Simulation summary

monoclinic K₂Pd₂PaS₄ in C2/m, monoclinic | r2SCAN meta-GGA | average volume per atom: 22.9 A^3/atom
tetragonal Ca₂ZrPt₃Ge₄ in P4̄m2, tetragonal | r2SCAN meta-GGA | average volume per atom: 19.7 A^3/atom